{"compound": "NiAl6(11-20) surface", "space_group": "R-3m", "system": "7.0 Å film", "method": "MACE-MPA-0 (machine-learned potential)", "surface energy per unit area [J/m²]": 1.07}
{"compound": "Al3NPAs", "space_group": "Imm2", "method": "r2SCAN", "atomic volume [Å³ per atom]": 17.1}
{"compound": "rutile ZnF2(110) surface", "space_group": "P42/mnm", "system": "10.2 Å film", "method": "PBE", "electron affinity (EA) [eV]": 5.10}
{"compound": "WMo2(010) surface", "space_group": "Cmmm", "system": "13.2 Å film", "method": "r2SCAN+rVV10", "workfunction [eV]": 4.86}
{"compound": "theta-Al2O3(110) surface", "space_group": "C2/m", "system": "5.7 Å film", "method": "PBE0@PBE", "theoretical Eg^dir [eV]": 6.460, "measured": "bulk Al2O3 (α, R-3c): band gap = 8.8 eV (direct)"}
{"compound": "IrPd2Ni3Si3", "space_group": "Amm2", "method": "LDA", "N(E) within ~0.4 eV of EF [states/eV per atom]": 0.395}
{"compound": "Sn2S2SeTe", "space_group": "P3m1", "system": "neutral Se vacancy, 24-atom cell, from the pure elements", "method": "PET-OMAD-S (machine-learned potential)", "remark": "doubtful: it includes the strain energy of another functional's geometry", "formation energy [eV]": 1.36}
{"compound": "ScAlB2N4", "space_group": "Pm", "system": "neutral Al vacancy, 32-atom cell", "method": "B3LYP", "remark": "doubtful: the moment doesn't fit the electron count, so bands are partly filled on this k-mesh", "theoretical largest energy gap near the Fermi level [eV]": 1.708, "theoretical energy gap between occupied and unoccupied states [eV]": 0.000, "total magnetization of the cell [μ_B]": 2.25, "maximum local spin moment [μ_B]": 0.371}